First-principles data

* TiIrGa5 in P4/mmm, Si incorporated on the Ga sublattice (11-fold site), 5% Si doping: r²SCAN+D3(BJ)-ATM+SOC DOS near E_F (about ±0.4 eV) 0.424 states/eV per atom
* Ga12Al6O2N13As3 in P3, long dopant–dopant distance: HSE06 DOS near E_F (about ±0.4 eV) 0.072 states/eV per atom
* Mo10B5C in F222, long dopant–dopant distance: HSE06 DOS near E_F (about ±0.4 eV) 0.443 states/eV per atom
* Y3AgIn5 in P31m, neutral In vacancy (12-fold site), supercell of 27 atoms: vdW-DF DOS near E_F (about ±0.4 eV) 0.467 states/eV per atom
* MgPtTe in F-43m, I incorporated on the Te sublattice, 1-in-8 replacement: r²SCAN DOS near E_F (about ±0.4 eV) 0.186 states/eV per atom
* Ir3Te2 in R32: OFR2 DOS near E_F (about ±0.4 eV) 0.785 states/eV per atom
* Ta3Mo2Cr3N4 in P4mm, neutral Ta vacancy (site 3 of 3), supercell of 48 atoms: r²SCAN (remark: doubtful) DOS near E_F (about ±0.4 eV) 0.353 states/eV per atom, spin polarization P close to the Fermi level -4.43 %, total spin moment per cell 7.735 Bohr magnetons, maximum spin magnetic moment on a single atom 2.255 Bohr magnetons
* TiVGe in P4/nmm: HSE06 DOS near E_F (about ±0.4 eV) 0.412 states/eV per atom
* Pd3Ge in I4/mcm, Li substituting for Pd (13-fold site), 1 in 24: HSE06 DOS near E_F (about ±0.4 eV) 0.208 states/eV per atom
* La6IrCoPt2 in R3, Ca substituting for La (site 2 of 2), 1 in 24: HSE12s DOS near E_F (about ±0.4 eV) 0.637 states/eV per atom
* Nb2RuPd5 in Pbam: r²SCAN+D3(BJ)-ATM DOS near E_F (about ±0.4 eV) 0.591 states/eV per atom
* CoAg4Cu3 in P3m1: r²SCAN DOS near E_F (about ±0.4 eV) 0.377 states/eV per atom, spin polarization P close to the Fermi level -28.79 %, maximum spin magnetic moment on a single atom 2.023 Bohr magnetons
* ZrSn3S5BrTe2 in Cm, close pair: HSE06 DOS near E_F (about ±0.4 eV) 0.211 states/eV per atom
* Ti4RhBi2 in C2/c: HISS (remark: doubtful: the average over energy may be far from the value at the Fermi level itself, and can even change the other way) DOS near E_F (about ±0.4 eV) 0.536 states/eV per atom
* V12CuGe3 in Pmmm, neutral vanadium vacancy (site 1 of 5), supercell of 32 atoms: PBEsol DOS near E_F (about ±0.4 eV) 1.162 states/eV per atom
* fcc Pd, Si on a lattice site, 1-in-27 replacement: r²SCAN+SOC DOS near E_F (about ±0.4 eV) 1.428 states/eV per atom
* famatinite-type Cu3AsSe4, Ag incorporated on the As sublattice, 1-in-4 replacement: HSE06 DOS near E_F (about ±0.4 eV) 0.286 states/eV per atom
* Sc8C3NS3 in R-3m: HSE06 DOS near E_F (about ±0.4 eV) 0.204 states/eV per atom
* Ni14GaAl in P4/mmm, neutral Ni vacancy (site 5 of 5), supercell of 32 atoms: r²SCAN DOS near E_F (about ±0.4 eV) 0.955 states/eV per atom, spin polarization P close to the Fermi level -63.63 %, total spin moment per cell 15.9 Bohr magnetons, maximum spin magnetic moment on a single atom 0.899 Bohr magnetons
* B1 TaC, Ag incorporated on the Ta sublattice, 1-in-27 replacement: r²SCAN DOS near E_F (about ±0.4 eV) 0.272 states/eV per atom
* AlB2-type CrB2, Sn incorporated on the Cr sublattice, 25% Sn doping: HSE06 DOS near E_F (about ±0.4 eV) 0.184 states/eV per atom, spin polarization P close to the Fermi level -3.50 %, total spin moment per cell 8.429 Bohr magnetons, maximum spin magnetic moment on a single atom 2.913 Bohr magnetons
* SrCa2Zn2 in I4/mmm, Ni incorporated on the Zn sublattice, 10% Ni doping: LDA DOS near E_F (about ±0.4 eV) 0.953 states/eV per atom
* La2MnIr3P4 in P-4m2, neutral antisite Mn on the P sublattice (site 1 of 3), supercell of 30 atoms: mBEEF DOS near E_F (about ±0.4 eV) 0.469 states/eV per atom, spin polarization P close to the Fermi level 5.78 %, total spin moment per cell 13.85 Bohr magnetons, maximum spin magnetic moment on a single atom 3.673 Bohr magnetons
* NbMoCoAl9 in P312, Ga incorporated on the Al sublattice (site 3 of 4), 1-in-27 replacement: r²SCAN DOS near E_F (about ±0.4 eV) 0.591 states/eV per atom
* HfTa2WSi2 in Fmm2: rMS-RPBEl DOS near E_F (about ±0.4 eV) 0.595 states/eV per atom
* SnAg2InBi in P3m1: HSE06 DOS near E_F (about ±0.4 eV) 0.330 states/eV per atom
* Ni3CuO in Pm-3m: MS1 DOS near E_F (about ±0.4 eV) 1.175 states/eV per atom
* Fe2PtNi5 in Cmmm: r²SCAN DOS near E_F (about ±0.4 eV) 0.551 states/eV per atom, spin polarization P close to the Fermi level -52.30 %, maximum spin magnetic moment on a single atom 3.364 Bohr magnetons
* K3Ta2PbO9 in P-3m1, neutral Ta interstitial, supercell of 30 atoms: r²SCAN DOS near E_F (about ±0.4 eV) 0.080 states/eV per atom
* Ti6CoSb2 in P-62m, neutral antisite Sb on the Ti sublattice (14-fold site), supercell of 27 atoms: r²SCAN DOS near E_F (about ±0.4 eV) 0.803 states/eV per atom
* MoW2O8 in Amm2, Nb substituting for W (7-fold site), 1 in 6: AM05+U DOS near E_F (about ±0.4 eV) 0.243 states/eV per atom
* Cr6IrRh in Pm-3: r²SCAN DOS near E_F (about ±0.4 eV) 1.353 states/eV per atom, excess enthalpy over a mechanical mixture of Pm-3n Cr3Ir and Pm-3n Cr3Rh -0.945 meV atom⁻¹